First-principles data

Task: estimate the MS-PBEl result for a (110) slab of GaFe₅V₄ (space group P4/mmm) (6.0 Å film) (remark: doubtful).
Answer: density of states within about 0.2 eV of the Fermi level 0.762 states/eV per atom, spin polarisation near the Fermi level -30.58 % and largest spin moment on one atom 1.591 μB

Task: estimate the r2SCAN meta-GGA result for InAu₄Sc₅ (space group P4/mmm).
Answer: density of states within about 0.2 eV of the Fermi level 0.651 states/eV per atom

Q: What does HSE06 hybrid DFT give for the (11-20) surface of Nb4InB2P (space group P-6m2) (6.5 Å film)?
A: The density of states within about 0.2 eV of the Fermi level is 0.315 states/eV per atom.

Q: What does r2SCAN+rVV10 give for Mg₃CaSr₂ (space group P4/mmm)?
A: The density of states within about 0.2 eV of the Fermi level is 0.844 states/eV per atom.

Task: estimate the r2SCAN meta-GGA result for a (010) slab of Ni₃Te₂Se₄ (space group C2/m) (5.5 Å film).
Answer: density of states within about 0.2 eV of the Fermi level 0.605 states/eV per atom

Task: estimate the r2SCAN+SOC result for Al₃In₂PdY₃ (space group P6̄2m).
Answer: density of states within about 0.2 eV of the Fermi level 0.287 states/eV per atom

Task: estimate the HSE06 hybrid DFT result for a film, in (101) orientation, of WTi₂Si₂ (about 11 Å thick (on the ordered crystal's own axes), with Nb for the outermost Ti).
Answer: density of states within about 0.2 eV of the Fermi level 0.310 states/eV per atom

Q: What does optPBE-vdW give for a (101̄1) slab of Bi₂Zn₂Ba (space group P3̄m1) (10.8 Å film)?
A: The density of states within about 0.2 eV of the Fermi level is 0.048 states/eV per atom.

Q: What does HSE06 hybrid DFT give for a (010) slab of TiZr₂C₂ (space group C2/m) (7.0 Å film)?
A: The density of states within about 0.2 eV of the Fermi level is 0.371 states/eV per atom.

Task: estimate the optB88-vdW result for the (11-20) surface of HfZr2TiN4 (space group P-6m2) (7.7 Å film).
Answer: density of states within about 0.2 eV of the Fermi level 0.494 states/eV per atom

Task: estimate the MS1 result for La₇Sr (space group Immm).
Answer: density of states within about 0.2 eV of the Fermi level 1.559 states/eV per atom

Task: estimate the BEEF-vdW result for In₈Mg (space group I4/mmm) (remark: doubtful).
Answer: density of states within about 0.2 eV of the Fermi level 0.477 states/eV per atom